First-principles data

When InGaAl2P3Sb in #8 is calculated with r2SCAN+D3(BJ)-ATM, the hole effective mass (harmonic mean over directions) is 0.241 m_e. We ran r²SCAN on YInP2O8 in #119 and found that its ρ_calc is 4.738 g cm⁻³, its average nearest-neighbour interatomic distance is 1.661 angstrom, its a is 6.806 angstrom, its lattice constant c is 5.957 angstrom, its mean Y–neighbor distance (8 nearest neighbors) is 2.313 angstrom and its mean In–neighbor distance (8 nearest neighbors) is 2.293 angstrom. We ran N12 on PbHg5S2Te4 in #156 (remark: without LO-TO splitting) and found that its highest phonon wavenumber at q = 0 (without LO–TO splitting) is 239 1/cm. We ran revTPSS on InGa3NSb3 in #156 and found that its calculated electronic band gap is 0.00 eV. When Y5Mg in P-6m2 is calculated with HSE (remark: without LO-TO splitting), the highest phonon wavenumber at q = 0 (without LO–TO splitting) is 206 1/cm. We ran GGA-PBEsol on La6N2O2Se3S in #8 and found that its heat of formation is -2.33 eV/atom. We ran GGA-PBEsol on Zn3CdS2Se2 in #8 and found that its volume is 22.1 Å³ per atom. When indium(II) sulfide (InS) in #58 is calculated with RS-DDH, the calculated electronic band gap is 2.16 eV. Experiment gives it a band gap of 1.9 eV (orthorhombic). When CsRb2As in #225 (in the unit cell of CsK2As) is calculated with LDA+SOC, the calculated electronic band gap is 0.68 eV. When Sr2Ga2Si2PN5 in #1 is calculated with vdW-DF2, the calculated electronic band gap is 2.51 eV. We ran optPBE-vdW on TaWRu4Pt2 in I4/mmm and found that its elastic constant C33 is 427.8 GPa, its elastic constant C44 is 221.7 GPa, its isotropic Poisson ratio (VRH) is 0.250, its longitudinal wave velocity of the polycrystalline aggregate is 5.683 km s⁻¹, its transverse sound velocity vt of the polycrystalline aggregate is 3.282 km s⁻¹ and its Debye temperature from elastic constants is 440.1 K. We ran HSE on ZrNbGe2Sb2 in #99 and found that its heat of formation is -0.57 eV/atom. When B4PAsSb2 in #25 (at a pressure of 2 GPa) is calculated with r²SCAN, the volume is 15.0 Å³ per atom. When Nb4InAlC2 in #187 is calculated with GGA-PBEsol, the heat of formation is -0.55 eV/atom. We ran MS-B86bl on In3Ga2N4As in #160 ([0001] axis strained uniaxially by +0.75%) and found that its DOS near EF (about ±0.2 eV) is 0.046 states/eV per atom. We ran PET-MAD-S 1.6 (machine-learned potential) on Pt2CuAl in #65 and found that its volume is 13.8 Å³ per atom.